With r2SCAN meta-GGA, we obtain for Pb2ZnSeTe2 in I4/mmm a theoretical minimum direct energy gap of 0.721 eV.
Calculations on CsRb3Gd4S8 in R-3m, #166 (with the lattice vectors of CsRb3Gd4Se8) with HSE12 yield a G_H of 19.28 GPa, a VRH Young's modulus of 46.15 GPa, a C11 of 63.91 GPa, a C12 of 13.17 GPa, a C13 of 6.35 GPa and a C33 of 51.30 GPa.
With HSE06 hybrid DFT, we obtain for CsLi2Cl3 in P-4m2 (on the lattice of CsLi2Br3) an average nearest-neighbor distance of 2.742 Å and a first-shell ⟨d⟩ at the Cl site of 2.549 Å.
Calculations on LuScGe2O7 in C2, #5 with HSE06 hybrid DFT yield a theoretical minimum direct energy gap of 5.896 eV and a hole effective mass m_h* harmonically averaged over directions of 2.058 mₑ.
Calculations on ZrNbSe4 in P2/m, #10 with r²SCAN+rVV10 yield a theoretical energy gap of 0.0 eV.
Calculations on Zr3PtGa5 in P-62m, #189 with DFT (PBEsol) yield a cell volume per atom of 17 A^3/atom.
With SevenNet-l3i5 (machine-learned potential), we obtain for Pb2CdSnS4 in R-3m, #166 an incompressibility of 58 GPa.
With MS-B86bl, we obtain for DyCu2Si2 in I4/mmm (+2% uniaxial strain along [001]) a theoretical energy gap of 0.0 eV.